[DD-r2SCANH with spin-orbit coupling] La2SiO4CN2 (P2_1/c): calculated band gap Eg = 6.62 eV
[HSE06 with spin-orbit coupling] PbIn2S4 (Pnma): calculated band gap Eg = 2.02 eV
[HSE] SrCs4H6 (R-3c): calculated band gap Eg = 3.96 eV
[DD-r2SCANH with spin-orbit coupling] CdCu2SiS4 (Pmn2_1): calculated band gap Eg = 2.52 eV; vs experimental value: band gap = 2.45 eV (orthorhombic)